DFT results

GGA-PBEsol run on rock-salt AgCl [Fm-3m], Au substituting for Ag, 1 in 16 finished: substitution energy E_sub = 1.11 eV
LDA run on ZrSe2 [P-3m1], point defect P_Se, 1-in-18 doping, with +0.75% equibiaxial strain parallel to (0001) (remark: doubtful: it includes the strain energy of another functional's geometry) finished: substitution energy E_sub = 1.72 eV
r²SCAN run on corundum-type In2S3, point defect Hg_In, 1 in every 12 substituted (remark: doubtful: it includes the strain energy of another functional's geometry) finished: substitution energy E_sub = 2.77 eV
r²SCAN run on trigonal Te [P3121], point defect As_Te, 1 in every 27 substituted (remark: doubtful: it includes the strain energy of another functional's geometry) finished: substitution energy E_sub = 0.39 eV
GGA-PBEsol run on 2H-Ag, point defect Si_Ag, 1 in every 36 substituted (remark: doubtful) finished: substitution energy E_sub = 0.15 eV
PET-OMAD-S (machine-learned potential) run on Ge2Si [P3m1], point defect Sb_Si (site 3 of 4), 1 in every 12 substituted finished: substitution energy E_sub = 0.75 eV
PBE+D3(BJ) run on In2GaPAs2 [P3m1], point defect Mg_In (next to 3 As and 1 P), 1 in every 8 substituted (remark: doubtful: it includes the strain energy of another functional's geometry) finished: substitution energy E_sub = -0.04 eV
GGA-PBEsol run on HfGeO4 [Pmn21], vanadium substituting for hafnium, 1 in every 4 substituted finished: substitution energy E_sub = 3.58 eV
PET-OMat-S (machine-learned potential) run on Cu3Al [P4/mmm], Sn substituting for Al, 1 in 8 finished: substitution energy E_sub = 1.05 eV
LDA run on GaAl2N3 [P3m1], point defect O_N (site 5 of 6), 1 in every 24 substituted (remark: doubtful: it includes the strain energy of another functional's geometry) finished: substitution energy E_sub = 0.06 eV
AM05 run on SiP, point defect Se_P (site 3 of 3) in a sheet, 1 in every 18 substituted (remark: doubtful: it includes the strain energy of another functional's geometry) finished: substitution energy E_sub = 0.81 eV
GGA-PBEsol run on Si4GeC3 [P-43m], P substituting for Ge, 1 in 4 (remark: doubtful: it includes the strain energy of another functional's geometry) finished: substitution energy E_sub = -2.50 eV
PBE+D3(BJ) run on WNbS2Se2 [P3m1], point defect Cr_Nb, 1 in every 4 substituted finished: substitution energy E_sub = 1.08 eV
r²SCAN run on TiSiC2 [P3m1], N substituting for C (site 6 of 6), 1 in 24 finished: substitution energy E_sub = -2.33 eV
MACE-MPA-0 (machine-learned potential) run on In4GaAlP6 [P1], Mg substituting for In (site 1 of 4), 1 in 16 finished: substitution energy E_sub = -0.61 eV
GGA-PBEsol run on Hf3CN2 [P-3m1], S substituting for N, 1 in 8 finished: substitution energy E_sub = 2.72 eV